{"compound": "rocksalt hafnium nitride", "space_group": "#225", "system": "+2.25% biaxial strain in the (001) plane", "method": "r2SCAN", "DOS near E_F (about ±0.2 eV) [states/eV per atom]": 0.303, "mean Fermi speed [10⁵ m/s]": 10.75, "E_strain [meV atom⁻¹]": 22.92, "average in-plane stress (tensile positive) [GPa]": 13.61}
{"compound": "monoclinic ordered Hf0.5Zr0.5TaTe4", "space_group": "#10", "method": "LDA", "DOS near E_F (about ±0.4 eV) [states/eV per atom]": 0.482}